{"formula": "(101) Hf₅NbFe₄ surface", "sg": "P4/mmm", "case": "6.1-Å-thick slab", "xc": "N12", "remark": "doubtful: it includes the strain energy of another functional's geometry", "E_surf [J/m2]": 2.74}
{"formula": "(010) TiRu₃P₂ surface", "sg": "Pmc2₁", "case": "6.8-Å-thick slab", "xc": "HSE06", "remark": "doubtful: it includes the strain energy of another functional's geometry", "E_surf [J/m2]": 2.49}
{"formula": "Ag5Cu4", "sg": "Fmm2", "case": "(010) surface, 11.8 Å film", "xc": "r2SCAN", "E_surf [J/m2]": 1.10}
{"formula": "(101) YCu₄Zn₂ surface", "sg": "I4/mmm", "case": "7.8-Å-thick slab", "xc": "PET-MAD-S 1.6 (machine-learned potential)", "E_surf [J/m2]": 1.57}
{"formula": "SrMg2Ag", "sg": "Cmcm", "case": "(001) surface, 16.9 Å film", "xc": "r2SCAN", "E_surf [J/m2]": 0.78}
{"formula": "(001) anticotunnite Li₂O surface", "case": "11.7-Å-thick slab", "xc": "r2SCAN", "E_surf [J/m2]": 0.71}
{"formula": "LaIrAl", "sg": "Pnma", "case": "(010) surface, 8.5 Å film", "xc": "HSE06", "remark": "doubtful: it includes the strain energy of another functional's geometry", "E_surf [J/m2]": 1.20}
{"formula": "(100) Co₃Pt₃Ni₂ surface", "sg": "Immm", "case": "9.1-Å-thick slab", "xc": "r2SCAN", "remark": "doubtful: it includes the strain energy of another functional's geometry", "E_surf [J/m2]": 2.18}